HSE06 on r2SCAN geometries predicts that a Ga atom (bonded to 4 O; 3.59 Å from the defect) at interstitial H (charge -1; as H on metal; nearest metals Zn at 1.7 Å, In at 1.9 Å, Ga at 2.9 Å, In at 3.1 Å and Ga at 3.5 Å) in a-InGaZnO$_4$ model prepared by cooling at 270 K/ps (remark: such values missed their lab check; a learned potential made the glass; usually not the lowest form at this charge; includes a lasting rearrangement of the glass; the sign means little, as η is near 1) has a ⁷¹Ga quadrupolar coupling constant C_Q of -13.3 MHz.